According to r²SCAN+rVV10+SOC, AcN4VZn2 (I-42m) has a volume per atom of 13 Å3/atom.